a-SiO2, 2.1 –OSiMe3 + 2.1 –OH per nm², recoil ejection of Si(CH3)3 from the surface, single trajectory, recoil energy 11.59 eV, whole Si(CH3)3 group kicked along the outward surface normal, 1 Si–O bond to the surface, group's Si atom 2.09 Å below the topmost atom, 1.45 nm² cell, 0 K; r²SCAN molecular dynamics (remark: a learned potential made the glass); magnetic moment within the Si(CH3)3's atomic spheres (at 10.3 fs) 0.00 μB; magnetic moment within the Si(CH3)3's atomic spheres (at 20.8 fs) 0.00 μB; magnetic moment within the Si(CH3)3's atomic spheres (at 31.3 fs) 0.00 μB; magnetic moment within the Si(CH3)3's atomic spheres (at 44.8 fs) 0.00 μB; magnetic moment within the Si(CH3)3's atomic spheres (at 61.3 fs) 0.00 μB; magnetic moment within the Si(CH3)3's atomic spheres (at 80.8 fs) 0.00 μB